| Compound | Space group | System | Theory | Remark | Result |
|---|---|---|---|---|---|
| ordered AgAlSe₀.₅S₁.₅ | C2/m, No. 12 | in the In₂Al₂SeS₃ lattice | HSE06 hybrid DFT | - | theoretical smallest direct gap 3.170 eV |
| Fe2Ni | Immm | - | DFT (PBEsol) | - | density of electronic states g(E) within roughly 0.2 eV on either side of the Fermi level 0.820 states/eV per atom; average electron speed at the Fermi level 3.117 10⁵ m/s; spin polarization near E_F -51.40 %; largest on-site spin moment 2.571 μ_B |
| Ni₇Rh | Fm-3m, No. 225 | - | DFT (PBEsol) | doubtful | net magnetization 0.63 μ_B/atom |
| Nb₂Rh | Fmmm, No. 69 | - | HSE06 hybrid DFT | - | theoretical bandgap energy 0.00 eV |